First-principles data

Y<sub>3</sub>Ag<sub>2</sub>Al [No. 164] | DFT-PBEsol | volume: 23.1 Å³ per atom
LaZnAl [Imm2] | r2SCAN+D4 | volume: 22.8 Å³ per atom
ScTaN<sub>2</sub> [No. 194] | DFT-r2SCAN | volume: 10.8 Å³ per atom
Ga<sub>8</sub>Te<sub>5</sub>S<sub>3</sub> [No. 6] | rev-vdW-DF2 | volume: 27.5 Å³ per atom
Pb<sub>4</sub>CdS<sub>5</sub> [No. 71] | DFT-PBEsol | volume: 24.5 Å³ per atom
HfSnSe<sub>4</sub> [No. 2] | HSE06+D3(BJ) | volume: 24.8 Å³ per atom
SmPtSi [No. 109] | DFT-PBEsol | volume: 20.7 Å³ per atom
Li<sub>2</sub>HgSiSe<sub>4</sub> [No. 31] | DFT-PBEsol | volume: 23.8 Å³ per atom
Zr<sub>3</sub>TiSe<sub>4</sub> [No. 43] | DFT-r2SCAN | volume: 19.4 Å³ per atom
MoSeTe [No. 58] | rVV10 | volume: 24.0 Å³ per atom
In<sub>2</sub>Al<sub>2</sub>PAs<sub>3</sub> [No. 115] | DFT-PBEsol | volume: 24.8 Å³ per atom
Zr<sub>3</sub>Te [No. 123] | DFT-PBEsol | volume: 21.7 Å³ per atom